MoSi2 (I4/mmm), Cl trapped at a vacancy of Mo, Cl next to 5 Si
functional: r2SCAN
remark: not checked against measurements
interstitial Cl–vacancy binding energy without zero-point correction (positive = attractive): 5.82 eV
E_bind(Cl_i–vacancy) incl. ZPE (attraction positive): 5.84 eV

IrSi (Pnma), Cl trapped at a vacancy of Si, Cl next to 6 Ir and 2 Si
functional: PBEsol on rescaled r2SCAN geometries
remark: not checked against measurements; the small cell strains the interstitial, raising its energy
interstitial Cl–vacancy binding energy without zero-point correction (positive = attractive): 4.46 eV
trapping energy of interstitial chlorine at the vacancy (positive if trapping is favourable, including r2SCAN zero-point energy): 4.48 eV